compound; system; theory; remark; classical barrier for hole capture at charge state 0 (configuration-coordinate diagram) [eV]
α-gallium nitride; Sr on the Ga site, net spin 2 μB at charge +1 and 1 μB at charge 0; r2SCAN; "the carrier changes its orbital on the way; one charge would lose its carrier to a band; such barriers missed their lab check, and real ones can be far lower"; 0.13